1. tetragonal LuFeNiB<sub>2</sub>C in I-4m2, No. 119: DFT (LDA) crystal density 8.904 g/cm3, mean nearest-neighbour distance 1.823 angstrom, average bond length from Ni to its 4 closest atoms 2.034 angstrom, average bond length from Fe to its 4 closest atoms 2.034 angstrom